When CuAuIn$_{4}$ [P4/mmm] is calculated with WC, the atomic volume is 22.4 Å^3/atom.
When Ca$_{2}$CdI$_{2}$Br$_{4}$ [C2/m] is calculated with r2SCAN+D3(BJ), the electron band mass is 0.43 m_e.